* GaInAsSb(110) surface (space group P222_1), 4.3 Å film: HSE12+SOC E_vac − E_VBM 5.50 eV
* Cd3BeTe4(100) surface (space group I-42m), 12.5 Å film: PBEsol E_vac − E_VBM 5.45 eV
* HgTl2Se2(010) surface (space group Pbam), 11.4 Å film: rev-vdW-DF2 E_vac − E_VBM 5.09 eV
* Nb2SnBaO8(100) surface (space group C2/m), 4.5 Å film: r2SCAN E_vac − E_VBM 6.14 eV
* Ba2CaAg2S4 (space group C2/m), (010) surface, 6.1 Å film: vdW-DF-C09 E_vac − E_VBM 2.90 eV
* Ga2Cs2As2O, thin (110)-oriented layer, about 8 Å thick (on the ordered crystal's own axes), with Rb for the outermost Cs: LDA E_vac − E_VBM 3.49 eV
* Zn2KRbP2(11-20) surface (space group P-3m1), 8.1 Å film: HSE06 E_vac − E_VBM 3.99 eV
* SnPb2Mg2S5(11-20) surface (space group R3m), 7.9 Å film: PBEsol (remark: doubtful: the cells may differ in a second way, such as a distortion that only some of them made, so their differences needn't come from the stated change) E_vac − E_VBM 4.88 eV
* RbSnCl2I (space group P-1), (110) surface, 18.4 Å film: r2SCAN E_vac − E_VBM 6.30 eV
* Cs2Te3 (space group Cmc21), (110) surface, 13.7 Å film: r2SCAN E_vac − E_VBM 4.10 eV
* AlIn2P3(110) surface (space group Cmc2_1), 11.9 Å film: HSE12 E_vac − E_VBM 6.03 eV
* KScO2 (space group P63/mmc), (11-20) surface, 4.8 Å film: SG4 E_vac − E_VBM 3.13 eV
* SnAu2F8, Hg substituting for Au in a sheet, 1 in 6: r2SCAN E_vac − E_VBM 8.65 eV
* GaInSTe (space group R3m), two-dimensional (2D) nanosheet, 2 layers: r²SCAN+D3(BJ)-ATM+SOC (remark: doubtful) E_vac − E_VBM 6.03 eV
* NpI3 (space group Cmcm), two-dimensional (2D) nanosheet, 2 layers: rVV10 E_vac − E_VBM 5.07 eV
* RhTiP(10-10) surface (space group P-62m), 5.4 Å film: vdW-DF-cx (remark: doubtful: the cell's symmetry or starting geometry may have kept it from a lower structure) E_vac − E_VBM 3.64 eV